## SrMgNiZn2 (No. 44)
DFT (r2SCAN) results
minimum nickel–zinc bond distance d_min: 2.42 Å
minimum magnesium–nickel bond distance d_min: 2.58 Å
minimum strontium–zinc bond distance d_min: 3.23 Å

## Cs3Sr2NpO6 (C2/m)
DFT (r2SCAN) results
enthalpy of formation: -2.6 eV per atom